DFT results

potarite (PdHg), neutral Pd antisite on the Hg site, 32-atom host supercell, Pd-rich regime by DFT (PBE) => formation energy -0.43 eV